Computed values

crystal & symmetry & theory & result \\
\hline
Ca2Rh3AlSi4 & P-4m2 & r²SCAN & interband ε2 (0.5 eV) 94; interband ε2 (0.75 eV) 53; interband ε2 (1 eV) 40; interband ε2 (1.25 eV) 25; interband ε2 (1.5 eV) 17; interband ε2 (2 eV) 9.0 \\
Zn$_2$AgBa$_5$ & I4/mcm & r²SCAN & volume 40.8 Å³ per atom \\
SnV$_6$Sb & Pm$\bar{3}$ & r²SCAN & permittivity at 633 nm (ε1) -3.1; permittivity at 633 nm (ε2) 31 \\
Ca2HfVO6 & P21/c & HSE06 & sizes of the largest moments within atomic spheres (V) 0.79 μB \\
PbBa$_2$B$_6$O$_{12}$ & R$\bar{3}$ & r²SCAN & energy above hull 10 meV/atom; cohesive energy 6.40 eV/atom; density 4.36 g/cm³; formation energy with spin-orbit coupling -2.667 eV/atom \\
CdMgPbO$_4$ & Imma & r2SCAN shifted to the HSE06 gap & refractive index at long wavelengths 2.10; electronic permittivity 4.39; refractive index at 589 nm 2.31; birefringence at long wavelengths 0.107; birefringence at 589 nm 0.042; onset of direct absorption at 1 per μm 2.19 eV \\
VTi$_2$O$_5$ & C2/c & r2SCAN+U & elastic constant (C44) 93.7 GPa; elastic constant (C55) 85.7 GPa; elastic constant (C66) 84.7 GPa; elastic constant (C15) 23.3 GPa; elastic constant (C25) 9.3 GPa; elastic constant (C35) -7.8 GPa \\
CaBi2Se4 & R-3m & r2SCAN+rVV10 & field gradient Vzz (Ca) -0.137 ×10²¹ V/m²; field gradient's asymmetry (Ca) 0.00; quadrupole coupling size (Ca) 0.136 MHz; highest NQR line (Ca) 0.029 MHz; field gradient Vzz (Bi) 2.91 ×10²¹ V/m²; field gradient's asymmetry (Bi) 0.00 \\
LiDyO2 & Pnma & r2SCAN shifted to the HSE06 gap & refractive index at 589 nm (along a) 1.86; refractive index at 589 nm (along b) 1.90; refractive index at 589 nm (along c) 1.83 \\
IrCdCsBr$_6$ & P312 & r2SCAN+rVV10 & electron density of states mass 10 m_e; effective density of conduction states at 300 K 8e+20 per cm³; distance to the next conduction band 0.03 eV; hole mass 6.0 m_e; hole density of states mass 9.9 m_e; effective density of valence states at 300 K 7.8e+20 per cm³ \\
InMnBa$_2$Te$_5$ & Cmc2$_1$ & r2SCAN+rVV10 & electrons per atom (filled shells, Ba 5p) 6.0; band centre from the Fermi level (filled shells, Ba 5p) -13.05 eV; electrons per atom (filled shells, Mn 3d) 5.4; band centre from the Fermi level (filled shells, Mn 3d) -3.27 eV; electrons per atom (filled shells, In 5s) 1.1; band centre from the Fermi level (filled shells, In 5s) -6.00 eV \\
Ag2AuSiTe4 & I-42m & r2SCAN+rVV10 & reflectance (450 nm) 30 %; reflectance (550 nm) 28 %; reflectance (633 nm) 29 %; reflectance (650 nm) 29 % \\